DFT results

When an O atom (bonded to 3 Hf at 2.02 to 2.35 Å; 5.9 Å into the amorphous HfO2 from the interface) in a stack of HfO2/Ge(001) stack is calculated with PBEsol ΔSCF on HSE06 geometries (remark: atoms' shifts narrowly missed their lab check; one small model of the interface), the core-level O 1s binding-energy shift (relative to the mean line inside the amorphous HfO2) is -0.35 eV, the initial-state part of the O 1s shift (relative to the mean line inside the amorphous HfO2) is -0.27 eV and the final-state (screening) part of the O 1s shift (relative to the mean line inside the amorphous HfO2) is -0.08 eV.

When an O atom (bonded to 3 Hf at 2.04 to 2.19 Å and 1 Ti at 2.08 Å; 2.1 Å into the amorphous HfO2 from the electrode's outer plane) in a stack of amorphous HfO2 between Ti3AlC(001) electrodes is calculated with LAK ΔSCF on r²SCAN geometries (remark: atoms' shifts narrowly missed their lab check; one small model of the interface; the stack's own moments are left out; the shift's zero is unsure by a few tenths of an eV), the core-level O 1s binding-energy shift (relative to the mean line 3 to 5.5 Å from the metal in the amorphous HfO2) is 0.04 eV.

When an O atom (of a hydroxyl; neighbours Ga at 1.85 Å (which has 4 O), Ga at 1.97 Å (4 O); H at 0.984 Å; 0.98 Å from the defect) at interstitial H (charge -1; as a hydroxyl; nearest metals Ga at 2.5 Å, Ga at 2.5 Å, Zn at 2.9 Å, Ga at 3.0 Å and Ga at 3.2 Å) in a-GaZnO (Ga:Zn = 2:1) is calculated with r²SCAN ΔSCF (remark: a learned potential made the glass; metals trap two of the electrons, and in HSE06 such forms are almost never as stable as charge +1; includes a lasting rearrangement of the glass; without the cell's charged background, about 0.2 eV higher per unit of positive charge), the core-level O 1s binding-energy shift (relative to its element's mean in the defect-free film) is 1.53 eV.

We ran PBEsol ΔSCF on HSE06 geometries on an O atom (bonded to 2 Al at 1.76 to 1.82 Å and 1 Ga at 1.96 Å; 0.9 Å into the amorphous Al2O3 from the interface) in a stack of all-amorphous Al2O3-on-InGaZnO4 stack (remark: atoms' shifts narrowly missed their lab check; one small model of the interface; the band offset between the layers probably has the wrong sign) and found that its core-level O 1s binding-energy shift (relative to the mean line inside the amorphous InGaZnO4) is -0.05 eV, its initial-state part of the O 1s shift (relative to the mean line inside the amorphous InGaZnO4) is -1.08 eV and its final-state (screening) part of the O 1s shift (relative to the mean line inside the amorphous InGaZnO4) is 1.03 eV.